Computed values

optPBE-vdW gives Na₂VS₂F in C2/m, #12 (+2.25% shear strain between [010] and [100]) a magnetic moment of 0.0 Bohr magnetons per atom.
PBEsol gives ordered Cd₀.₆₂₅Hg₀.₃₇₅S in P3m1, #156 (-0.8% biaxial strain in the (11-20) plane) (remark: doubtful: the gap is so narrow that the bands may be inverted) a directional harmonic mean hole mass ⟨1/m_h*⟩⁻¹ of 0.161 m_e.
r2SCAN predicts that C₈H₆N₂S₆ in P2₁/c, #14 (at 2 GPa) has a directional harmonic mean hole mass ⟨1/m_h*⟩⁻¹ of 0.923 m_e.
PBEsol gives TlAgPtF₆ in P312, #149 a VRH shear modulus G of 6.42 GPa, a Young's modulus (Voigt–Reuss–Hill average) of 17.77 GPa, an elastic tensor component C11 of 50.17 GPa, an elastic tensor component C12 of 40.91 GPa and an elastic tensor component C13 of 19.11 GPa.
HSE06 gives Cu3Ga3SiSe8 in P-4 an a-axis lattice constant of 5.652 Å, a cell parameter along the c axis of 10.67 Å, a ρ_calc of 5.163 g/cc and a nearest-neighbor distance averaged over all atoms of 2.380 Å.
PBEsol predicts that CsGeTaS₅ in P1̄, #2 (+3.6% biaxial strain in the (001) plane) has a strain energy of 6.044 meV atom⁻¹ and a half-trace of the in-plane stress tensor (compression negative) of 1.109 GPa.
PBEsol+SOC gives FeNi2Ga in P4/mmm an electronic density of states near the Fermi level (within about 0.2 eV) of 0.915 states/eV per atom, a max. atomic spin moment m_s of 2.397 μ_B and a maximum absolute m_orb over all atomic sites of 0.087 μ_B.
r2SCAN gives Hg₇Cu in I4/mmm, #139 (remark: doubtful: it relaxed to a cell whose proportions differ from the given one's by over 8%) an atomic volume of 23 Å³/atom.